Simulation summary

DD-r²SCAN gives the F–Sn complex (F_i–Sn_Ga) in IGZO in #10 (with its cations ordered, net spin 1 μB at charge +1 and 0 μB at charge 0) (remark: one vibration describes it poorly; from an extrapolated curve; such values missed their lab check) a Huang–Rhys factor on the q = +1 potential energy surface, starting from the q = 0 structure of 57. hybrid DFT (HSE06) gives the H–vacancy complex (H_i–V_As) in ZB gallium arsenide (net spin 1 μB at charge +1 and 0 μB at charge 0) (remark: one charge is never the lowest (negative U); one vibration describes it poorly; from an extrapolated curve; such values missed their lab check) a Huang–Rhys factor on the q = +1 potential energy surface, starting from the q = 0 structure of 72. hybrid DFT (HSE06) gives a vacancy on the Te sublattice (V_Te) in zinc-blende cadmium telluride (net spin 1 μB at charge +1 and 0 μB at charge 0) (remark: one charge is never the lowest (negative U); one vibration describes it poorly; such values missed their lab check) a Huang–Rhys factor on the q = +1 potential energy surface, starting from the q = 0 structure of 120, an effective mode energy in charge state +1, one-dimensional +1/0 configuration coordinate of 5 meV, a Huang–Rhys factor on the q = 0 potential energy surface, starting from the q = +1 structure of 86 and an effective mode energy in charge state 0, one-dimensional +1/0 configuration coordinate of 13 meV. hybrid DFT (HSE06) gives a vacancy on the Ge sublattice (V_Ge) in α-quartz germanium dioxide in #152 (net spin 0 μB at charge -2 and 1 μB at charge -3, in a metastable form at charge -2) (remark: a lower electronic state was found; one charge is never the lowest (negative U); an unsure charge correction; one vibration describes it poorly; such values missed their lab check) a Huang–Rhys factor on the q = -2 potential energy surface, starting from the q = -3 structure of 85, an effective mode energy in charge state -2, one-dimensional -2/-3 configuration coordinate of 52 meV and an effective mode energy in charge state -3, one-dimensional -2/-3 configuration coordinate of 20 meV. DFT (r2SCAN) predicts that Al on Ga's site next to a vacancy of O in β-Ga2O3 in C2/m (on the O site with 3 Ga neighbours at a mean 1.91 Å and the Ga site with 6 O neighbours at a mean 2.00 Å, net spin 0 μB at charge +2 and 1 μB at charge +1, in a metastable form at charge +2) (remark: one charge is never the lowest (negative U); the pair isn't bound at some charges; one vibration describes it poorly; from an extrapolated curve; such values missed their lab check) has a Huang–Rhys factor on the q = +1 potential energy surface, starting from the q = +2 structure of 90. DFT (r2SCAN) gives Ta on Hf's site next to interstitial H in HfZrO4 in Pc (net spin 1 μB at charge +1 and 0 μB at charge 0, in a metastable form at charge +1) (remark: one charge is never the lowest (negative U); one vibration describes it poorly; from an extrapolated curve; such values missed their lab check) a Huang–Rhys factor on the q = 0 potential energy surface, starting from the q = +1 structure of 47. HISS predicts that Ni incorporated on the Y sublattice (Ni_Y) in cubic yttrium oxide (on the Y site with 6 O neighbours at a mean 2.28 Å, net spin 2 μB at charge -1 and 1 μB at charge -2, in a metastable form at charge -1) (remark: one vibration describes it poorly; such values missed their lab check) has a Huang–Rhys factor on the q = -1 potential energy surface, starting from the q = -2 structure of 75, an effective mode energy in charge state -1, one-dimensional -1/-2 configuration coordinate of 19 meV, a Huang–Rhys factor on the q = -2 potential energy surface, starting from the q = -1 structure of 69 and an effective mode energy in charge state -2, one-dimensional -1/-2 configuration coordinate of 22 meV. DD-r²SCAN gives Ag incorporated on the Zr sublattice (Ag_Zr) in m-zirconia (net spin 0 μB at charge +1 and 1 μB at charge 0) (remark: the same atoms are lower as another defect; the spin is unsure; one charge is never the lowest (negative U); one vibration describes it poorly; from an extrapolated curve; such values missed their lab check) a Huang–Rhys factor on the q = +1 potential energy surface, starting from the q = 0 structure of 52.